Simulation summary

Calculations on cubic calcium aluminum oxide Ca4Al6O13 in I-43m with r2SCAN meta-GGA yield a lattice contribution to the thermal conductivity at room temperature, maximized over direction (Boltzmann equation, r2SCAN functional) of 6.15 W/m-K.
With r2SCAN meta-GGA, we obtain for monoclinic B4C in Cm a lattice contribution to the thermal conductivity at room temperature, maximized over direction (Boltzmann equation, r2SCAN functional) of 167.76 W/m-K and a relative increase in r²SCAN κ_lat at room temperature on removing phonon-isotope scattering of 13.8 %.
Calculations on Ruddlesden–Popper O7Sr3Ti2 with r2SCAN meta-GGA yield a lattice contribution to the thermal conductivity at room temperature, maximized over direction (Boltzmann equation, r2SCAN functional) of 5.73 W/m-K.
Calculations on tetragonal silver cadmium aluminum sulfide AgCd2AlS4 in I-4 with r2SCAN meta-GGA yield a lattice contribution to the thermal conductivity at room temperature, maximized over direction (Boltzmann equation, r2SCAN functional) of 1.84 W/m-K.
With r2SCAN meta-GGA, we obtain for chalcopyrite AlCuTe2 a lattice contribution to the thermal conductivity at room temperature, maximized over direction (Boltzmann equation, r2SCAN functional) of 9.84 W/m-K.
Calculations on monoclinic calcium aluminum oxide CaAl2O4 in P21 (temperature: 300) with r2SCAN meta-GGA yield a lattice contribution to the thermal conductivity at room temperature, maximized over direction (Boltzmann equation, r2SCAN functional) of 3.01 W/m-K, an isotopically pure average lattice thermal conductivity at room temperature (r2SCAN, BTE) of 2.70 W/m-K, a r2SCAN BTE 4ph share of heat-carrying phonon scattering at room temperature of 11.0 %, a phonon mean free path at 50% cumulative lattice thermal conductivity at room temperature (BTE, r2SCAN) of 18.8 nm, a κ_L along a at room temperature (BTE, r2SCAN) of 2.76 W/m-K and a r2SCAN lattice thermal conductivity κ_L in the b direction at room temperature from the phonon Boltzmann equation of 2.47 W/m-K.
Calculations on monoclinic calcium bismuth scandium oxide Ca2BiScO6 in P21/c with r2SCAN+rVV10 yield a lattice contribution to the thermal conductivity at room temperature, maximized over direction (Boltzmann equation, r2SCAN functional) of 4.91 W/m-K.
With r2SCAN meta-GGA, we obtain for rhombohedral GeO4Zn2 in R-3 a lattice contribution to the thermal conductivity at room temperature, maximized over direction (Boltzmann equation, r2SCAN functional) of 7.03 W/m-K.
Calculations on orthorhombic potassium tin telluride K2SnTe3 in Cmce with r2SCAN+rVV10 yield a lattice contribution to the thermal conductivity at room temperature, maximized over direction (Boltzmann equation, r2SCAN functional) of 0.71 W/m-K.
With r2SCAN+rVV10, we obtain for monoclinic magnesium cadmium telluride MgCd2Te3 in Cc a lattice contribution to the thermal conductivity at room temperature, maximized over direction (Boltzmann equation, r2SCAN functional) of 3.82 W/m-K.
With r2SCAN+rVV10, we obtain for cubic ordered In0.125Ga0.875As in F-43m a lattice contribution to the thermal conductivity at room temperature, maximized over direction (Boltzmann equation, r2SCAN functional) of 25.20 W/m-K and an increase in lattice thermal conductivity on isotopic purification at room temperature (dispersion-corrected r2SCAN) of 1.15 %.
Calculations on tetragonal copper cadmium aluminum sulfide CuCd2AlS4 in I-4 with r2SCAN meta-GGA yield a lattice contribution to the thermal conductivity at room temperature, maximized over direction (Boltzmann equation, r2SCAN functional) of 5.64 W/m-K.
With r2SCAN meta-GGA, we obtain for monoclinic LaO4Y in Cm a lattice contribution to the thermal conductivity at room temperature, maximized over direction (Boltzmann equation, r2SCAN functional) of 9.36 W/m-K and a relative increase in r²SCAN κ_lat at room temperature on removing phonon-isotope scattering of 0.03 %.
Calculations on cubic calcium hafnium oxide Ca6HfO8 in Fm-3m with r2SCAN meta-GGA yield a lattice contribution to the thermal conductivity at room temperature, maximized over direction (Boltzmann equation, r2SCAN functional) of 7.53 W/m-K.
With r2SCAN meta-GGA, we obtain for tetragonal copper mercury gallium sulfide CuHg2GaS4 in I-4 a lattice contribution to the thermal conductivity at room temperature, maximized over direction (Boltzmann equation, r2SCAN functional) of 1.00 W/m-K.
Calculations on 2H-MoSe2 with r2SCAN+rVV10 yield a lattice contribution to the thermal conductivity at room temperature, maximized over direction (Boltzmann equation, r2SCAN functional) of 49.07 W/m-K.